First-principles data

YZr5O9Se2F (Pmm2) | r²SCAN | theoretical density 5.87 g/cm³ | energy above the convex hull of competing phases 64 meV/atom | E_coh 6.97 eV atom⁻¹